DFT results

[r²SCAN] 4H-SiC in P63mc, interstitial Au, net spin 0 μB at charge +1 and 1 μB at charge 0, in a metastable form at charge +1 (remark: one charge is never the lowest (negative U); such barriers missed their lab check, and real ones can be far lower): Marcus barrier height for electron trapping at the defect with charge +1 = 0.07 eV, classical hole capture barrier at charge 0 from the configuration coordinate diagram = 0.76 eV, Marcus barrier for hole capture in charge state 0 = 0.28 eV
[r2SCAN with semicore states] amorphous In-Ga-Zn oxide (In:Ga:Zn = 4:1:1), Ga atom (bonded to 4 O at 1.81 to 1.91 Å), defect-free, quenched sample 2 (remark: such values missed their lab check; a learned potential made the glass): quadrupole interaction constant C_Q of the ⁷¹Ga nucleus = 18.6 MHz
[r2SCAN + Landauer transport] Si substituting for Mo at the asymmetric 60° grain boundary (-9 3 4)/(-5 -1 20) in C11b MoSi2, 6.63 antisites per square nanometer, most stable of the structures examined (remark: this method missed its lab check on pure metals' clean boundaries; a lower structure may exist; sensitive to the cell, as the crystal has few channels): RA = 30.3 fΩ m², mean probability of electron backscattering into the (-9 3 4) grain for incidence from that grain = 77.7 %, mean probability of electron backscattering into the (-5 -1 20) grain for incidence from that grain = 81.1 %, specific Landauer conductance (per unit area) = 0.02617 ×10¹⁵ S/m²
[r²SCAN] crystalline SiGe (F-43m) containing 6.25 N_Si impurities per hundred Si sites (1.5×10²¹ cm⁻³), ordered alloy, neutral dopants in a periodic supercell, undoped r2SCAN lattice parameters, without SOC (remark: not checked against measurements): host-core-aligned shift of the valence band maximum (VBM) with doping = -0.107 eV, fraction of spectral weight preserved at the valence band edge = 88 %, N contribution to the valence band maximum = 3.7 %
[r2SCAN with spin–orbit coupling + Boltzmann transport with a constant relaxation time] ZrTe in P-6m2, r2SCAN structure (remark: the same calculation in r2SCAN missed its lab check on Hall coefficients for a constant mean free path; its Fermi surface is small, so slight doping could change this greatly; a component's sign depends on the scattering that is assumed): ordinary RH (B ∥ a, B → 0, 295 K) = 473 ×10⁻¹⁰ m³/C, low-field ordinary Hall coefficient RH at 295 K for B ∥ c = 238 ×10⁻¹⁰ m³/C, ordinary RH at 295 K (low-field limit, directional average, negative if electron-like) = 395 ×10⁻¹⁰ m³/C
[RPBE//rev-vdW-DF2] reaction RuCl₂(CO)₃* + Zn* → RuCl(CO)₃* + ZnCl* on the Ru(0001) surface (remark: this method puts whole depositions too far uphill): surface reaction energy ΔE, each adsorbate in its own cell = -0.52 eV
[r²SCAN] defect complex V_O + 2 H near the heterointerface of an amorphous Al₂O₃ film on amorphous SiO₂, z = 1.2 Å into amorphous Al₂O₃, with z = 0 at interface 1 (remark: one site in one model; the defect moves or rebonds away from this site; not checked against measurements): binding energy of 2 H relative to free atoms (positive = bound), in charge state +1 before and after = 4.18 eV
[rev-vdW-DF2] bond scission of adsorbed CH₂CHCHCH₂O that gives CH₂CHCHCHO* and H* on rhodium (211) (remark: not checked against measurements): surface reaction energy ΔE, each adsorbate in its own cell = -0.78 eV
[r²SCAN] sinoite (disilicon dinitride oxide), O vacancy paired with a N antisite on the O site, charge +1, Cs symmetry, local vibrational mode: the 2nd highest of 2, in a phonon gap (remark: its lab check passed, but had no case like this; the structure may be metastable in r2SCAN; may lie within the host's longitudinal optical band): harmonic wavenumber = 797 cm^-1, harmonic vibrational frequency with the defect's ¹⁴N replaced by ¹⁵N = 794 cm^-1
[rev-vdW-DF2] MoO₂Br₂* dissociation to MoO₂Br* + Br* on B/Mo(110) with 23.2 B atoms/nm², supercell area of 1.12 nm²: breaking Mo-Br bond distance at the TS = 2.50 Å, ν‡ (magnitude of the imaginary frequency, fixed slab) = 46 cm^-1, q_ads(TS), net Bader charge = 0.06 e, zero-point energy correction to the forward activation energy = -0.01 eV
[r2SCAN+rVV10] surface-fluorinated monoclinic ZrO₂(-111) (F coverage: 18.0 atoms/nm²), ligand transfer F* + SiCl2(CH3)2 → Cl* + SiFCl(CH3)2, which hands Cl to a top Zr atom (originally bonded to 5 F and 3 O), 1.33 nm² supercell (remark: not checked against measurements; the product has a lower form; the starting site has a lower form; the surface is metastable, as it has a lower form): net reaction energy including product desorption, relative to the separated reactants = 0.73 eV, energy of the desorbed gaseous product relative to its adsorbed state = 1.22 eV
[rev-vdW-DF2] process Hf(NH)I₃(a) → Hf(HI)NI₂(a) at the Hf/N-terminated HfN(100) surface (remark: this method missed its lab check; the program warned about an electronic state): activation energy (Ea) relative to the adsorbed reactant state = 3.25 eV
[r²SCAN] silicon (Si), interstitial Ta, total spin moment of 2 μB in the +1 charge state and 1 μB in the 0 charge state (remark: the spin is unsure): mass-weighted structural difference ΔQ = (Σ mi ΔR_i²)^½ between charge states +1 and 0 = 1.02 amu^½ Å, largest atomic displacement between the +1 and 0 charge states = 0.07 Å
[r²SCAN] amorphous InGaZnO₄ (a-InGaZnO₄), In atom (bonded to 6 O; 3.99 Å from the defect) at an O vacancy holding two H (charge 0; as two H on metals; the missing O was bonded to 3 In and 1 Zn; nearest metals In at 1.8 Å, Zn at 2.0 Å, In at 2.2 Å, In at 2.6 Å and Ga at 3.5 Å) (remark: such values missed their lab check, which had only other elements; a learned potential made the glass; includes a lasting rearrangement of the glass): ¹¹⁵In C_Q = -290 MHz, EFG asymmetry parameter η = 0.89
[HSE06 ΔSCF on r2SCAN+rVV10 geometries] gaseous sulfur hexafluoride (SF6), F atom (bonded to S; one of 6 alike), isolated, in vacuum: binding energy Eb of the fluorine 1s level with respect to the vacuum level on a scale anchored to one measured peak = 694.89 eV, F 1s binding energy shift relative to F bonded to H in gas-phase HF = 0.58 eV
[HSE06+D3(BJ)//r2SCAN+rVV10] 6-atom indium cluster on an unsupported MoS₂ monolayer with one out of 16 upper-layer S atoms missing, lowest-energy structure found, unreacted with the surface (remark: the same calculation in r2SCAN+rVV10 missed its lab check; a larger cell may hold a lower, longer shape; the program warned about an electronic state; the flat form isn't level): per-atom atomisation energy of the adsorbed cluster into gas-phase atoms, leaving the clean slab = 2.44 eV
[LAK on r2SCAN geometries] a-InGaZnO (In:Ga:Zn = 3:1:2), Ga atom (neighbours O at 1.94, 1.99, 1.99, 2.11 and 2.13 Å; H at 1.71 Å; nearest metal Ga at 2.87 Å; 1.71 Å from the defect) at an O vacancy holding two H (charge 0; as two H on metals; the missing O was bonded to 2 In and 1 Ga; nearest metals In at 1.8 Å, Ga at 2.1 Å, In at 2.4 Å, Ga at 3.1 Å and Zn at 3.4 Å) (remark: such values missed their lab check; a learned potential made the glass; includes a lasting rearrangement of the glass; the sign means little, as η is near 1): quadrupole interaction constant C_Q of the ⁷¹Ga nucleus = 9.5 MHz, EFG asymmetry parameter η = 0.91
[r2SCAN-D4//PBE0-D3(BJ)] gas-phase reaction Ru(cymene)(tmm) → Ru(tmm) + cymene, cymene: p-cymene, tmm: trimethylenemethane (remark: not checked against measurements): enthalpy change for the reaction at 298 K = 308.7 kJ mol⁻¹
[r2SCAN+rVV10] (Ca, O)-codoped zb-Al₀.₆₇Sc₀.₃₃N (Ca on 8.33% of cation sites, O on 8.33% of anion sites), σ = 0, single SQS configuration, Al₂₈Sc₁₆Ca₄N₄₄O₄: mean Bader net atomic charge on aluminum = 2.48 e, mean Bader net atomic charge on scandium = 1.87 e, mean Bader net atomic charge on calcium = 1.45 e, mean Bader net atomic charge on nitrogen = -2.25 e, mean Bader net atomic charge on oxygen = -1.59 e
[transition-state theory on rev-vdW-DF2//r2SCAN+rVV10] amorphous Ta2O5 with 4.7 OH per nm², reaction [C4H9S]* + Hf(NMe2)4 → NMe2* + [C4H9S]Hf(NMe2)3 (Hf(NMe2)4 = tetrakis(dimethylamido)hafnium) at a full inhibitor layer of butanethiol (bound by BuSH + OH* → C4H9S* + H2O; 3.1 per nm²), 1.27 nm² cell, gas at 10 Pa (remark: not checked against measurements; no saddle was found; one patch of a glass that a learned potential made; the products lie above the transition state; the slab has a lower form; with estimated vibrations): log10 γ (γ = reaction probability per collision) at 250 °C = -0.3
[r2SCAN+rVV10] pristine Cu(111), triethylaluminium adsorbed, surface cell area 0.88 nm² (remark: crowded by its periodic images): adsorption-induced dipole moment per cell, positive if its positive end points away from the surface = 0.31 e Å, Φ(with adsorbate) − Φ(without adsorbate) = -0.63 eV, vibrational zero-point term in the adsorption energy = -0.03 eV, entropy change on adsorption (harmonic approximation, 250 °C, 1 bar) = -196 J/(mol K)
[ωB97M-V//r2SCAN+rVV10] AlMe3 adsorbed on GaAs(110), with one OH on each top Ga and one H on each top As, coverage 0.74 per nm², reacted: split into AlC2H7O (with OH from the surface, unbound) and CH3 (on Ga), 1 Al-C bond opened (remark: not checked against measurements; counts from the monomer, though the vapour can be largely dimers; the surface is metastable, as it has a lower form; other products may be lower): E_ads for reactive adsorption from the gas phase (negative if exothermic) = -2.07 eV
[r²SCAN] La_Al substitution in the TaN(001)/amorphous Al₂O₃/TaN(001) sandwich containing 4.8 extra O per nm², 2.6 Å from the electrode surface plane at interface 1, coordinated by 4 O, 8.0×10¹³ cm⁻² (remark: one site in one model; includes a wider rearrangement of the stack; only its sign was checked against measurements): electron barrier shift (positive for an increase in effective work function) = 0.35 eV
[ωB97X-D3(BJ)] gaseous MgH(vinyl)⁺, doublet, cation of: hydrido(vinyl)magnesium: ZPE = 1.185 eV, smallest harmonic wavenumber = 106 cm^-1, largest harmonic wavenumber = 3182 cm^-1
[r²SCAN] La/F co-doped o-HfO₂ (nonpolar Pbcn, La on 3.12% of cation sites, F on 1.56% of anion sites), σ = 0, single SQS configuration, Hf₃₁LaO₆₃F (remark: not checked against measurements): ΔE relative to the polar Pca2_1 phase = 17.1 meV per formula unit
[r2SCAN ΔSCF on r2SCAN+rVV10 geometries] clean (110) surface of InP, C atom (in C2H6Ga; bonded to 3 H and Ga; one of 2 alike) of reacted GaMe3 (split into C2H6Ga (on P) and CH3 (on In)), 0.68 nm⁻² coverage (remark: its lab check passed, but had no case like this; other products may be lower): C 1s binding energy (referenced to the vacuum level of the adsorbate-free surface, calibrated to one measured line) = 288.87 eV
[r²SCAN] titanium dioxide (TiO₂) in P4₂/mnm, (110) surface plane, rutile-type, top O atom of a 16.3 Å slab with two oxygen-terminated surfaces, cut across a 0.71 Å interlayer gap, geometry optimized in the 1×1 cell (remark: may depend on the slab's thickness): outward displacement from the ideal bulk position = -0.01 Å, lateral displacement relative to the bulk-terminated position = 0.01 Å, QTAIM atomic charge = -1.03 e, minimum O-Ti distance = 1.819 Å
[ωB97X-D3(BJ)] gaseous InMeF, name: fluoro(methyl)indium: charge on the In atom from Hirshfeld population analysis (HPA) = 0.51 e, Hirshfeld fragment charge of the CH3 ligand = -0.10 e, charge on the F atom from Hirshfeld population analysis (HPA) = -0.40 e, Hirshfeld spin density on In = 0.65, Hirshfeld spin population on the methyl ligand = 0.29, Hirshfeld spin density on F = 0.06
[HSE] gallium nitride (GaN), Ga antisite on the N site, charge +3, spin 1/2, about Cs symmetry, nucleus: N with 4 Ga at 1.93 to 1.96 Å, 2.91 Å from the atom with the most spin, mean of 2 alike (remark: this charge is never the stable one): ¹⁴N isotropic hyperfine coupling constant = 25.4 MHz, dipolar hyperfine coupling T of ¹⁴N (A∥ = A_iso + 2T) = 4.89 MHz, ¹⁴N quadrupole coupling constant e²qQ/h = 0.46 MHz, EFG asymmetry parameter η = 0.48, net spin within the atom's Voronoi cell = 0.097 electrons, s contribution to the site's PAW-sphere spin magnetisation = 0.009 electrons
[r2SCAN+rVV10] hydroxylated α-Al2O3(0001), with 15.3 bridging OH per nm², reaction O-SiMe3* + H2O → O-H* + SiMe3(OH) (inhibitor's displacement; following O-H* + SiMe3(NMe2) → O-SiMe3* + HNMe2; the grafted Si is bonded to one O of the surface), 1.37 nm² cell (remark: other bonds change too; the saddle covers only part of the step): R(H-O) in the transition-state geometry, new bond = 1.02 Å, R(Si-O) in the transition-state geometry, new bond = 2.26 Å, TS bond length of the Si–O bond that is cleaved = 1.78 Å, TS bond length of the H–O bond that is cleaved = 1.56 Å, lower bound on ν_imag at the transition state = 169 cm^-1
[r2SCAN+rVV10//rev-vdW-DF2] the reaction Ni(CO)4* → Ni(CO)3* + CO* on Al/Ni-terminated NiAl(110) precovered with 5.3 CH3 per nm², 0.94 nm² cell (remark: the same calculation in rev-vdW-DF2 missed its lab check on clean surfaces' barriers; counts from the reactant's rearranged layer; the top may be too high, as its layer is in a higher form than the reactant's; it binds differently on the clean surface; the top lies below the separated reactants or products): transition-state destabilisation relative to the clean surface, both energies referenced to the gas (positive = less stable) = 0.05 eV
[r2SCAN+rVV10] lone Al adatom on a suspended 1H-MoS₂ sheet, one layer thick, strained 6% in biaxial tension, with two nearest S vacancies on opposite surfaces, initial adsorption site, periodic layer of 79 atoms per supercell: HOMO energy referenced to vacuum at the atom-bearing face = -5.69 eV, lowest unoccupied molecular orbital (LUMO) energy with respect to the vacuum on the atom's side of the sheet = -5.44 eV